At the transition-state theory on r2SCAN+rVV10 level, isolated Co(ads) at step B (triangular microfacet) of Ir(111) (remark: this method missed its lab check on barriers) shows an adatom jump rate per path on the terrace at 25 °C of 7.8e+08 s⁻¹, an adatom jump rate per path on the terrace at 100 °C of 3.9e+09 s⁻¹, an adatom jump rate per path on the terrace at 250 °C of 2.4e+10 s⁻¹ and an adatom jump rate per path on the terrace at 400 °C of 6.5e+10 s⁻¹.
According to transition-state theory on PBEsol with r2SCAN+rVV10's prefactor, isolated Mo(ads) at step B (triangular microfacet) of Ag(111) (remark: the same calculation in r2SCAN+rVV10 missed its lab check on barriers; the adatom is metastable, as it's lower once it enters or rearranges the surface; only a scale, as the barrier is under 3 kT) has an adatom jump rate per path on the terrace at 25 °C of 4.6e+11 s⁻¹, an adatom jump rate per path on the terrace at 100 °C of 5.5e+11 s⁻¹, an adatom jump rate per path on the terrace at 250 °C of 6.7e+11 s⁻¹ and an adatom jump rate per path on the terrace at 400 °C of 7.5e+11 s⁻¹.
According to transition-state theory on RPBE, the Mn monomer at an A step (square microfacet) on Ni(111) (remark: the same calculation in r2SCAN+rVV10 missed its lab check on barriers; only a scale, as the barrier is under 3 kT) has an adatom jump rate per path on the terrace at 25 °C of 2.2e+11 s⁻¹, an adatom jump rate per path on the terrace at 100 °C of 3.4e+11 s⁻¹, an adatom jump rate per path on the terrace at 250 °C of 5.4e+11 s⁻¹ and an adatom jump rate per path on the terrace at 400 °C of 7e+11 s⁻¹.
According to transition-state theory on r2SCAN+rVV10, a single tin adatom at a close-packed step of Au(100) (remark: this method missed its lab check on barriers) has an adatom jump rate per path on the terrace at 25 °C of 0.53 s⁻¹, an adatom jump rate per path on the terrace at 100 °C of 180 s⁻¹, an adatom jump rate per path on the terrace at 250 °C of 140000 s⁻¹ and an adatom jump rate per path on the terrace at 400 °C of 5.6e+06 s⁻¹.
According to transition-state theory on r2SCAN+rVV10, a single Ni adatom at a B step (with a triangular microfacet) of Al(111) (remark: this method missed its lab check on barriers; the adatom is metastable, as it's lower once it enters or rearranges the surface) has an adatom jump rate per path on the terrace at 25 °C of 1.8e+10 s⁻¹, an adatom jump rate per path on the terrace at 100 °C of 5e+10 s⁻¹ and an adatom jump rate per path on the terrace at 250 °C of 1.7e+11 s⁻¹.
At the transition-state theory on r2SCAN+rVV10 level, a single In adatom at a close-packed step of Cu(100) (remark: this method missed its lab check on barriers) shows an adatom jump rate per path on the terrace at 25 °C of 6.1e+07 s⁻¹, an adatom jump rate per path on the terrace at 100 °C of 5e+08 s⁻¹, an adatom jump rate per path on the terrace at 250 °C of 5.4e+09 s⁻¹ and an adatom jump rate per path on the terrace at 400 °C of 2e+10 s⁻¹.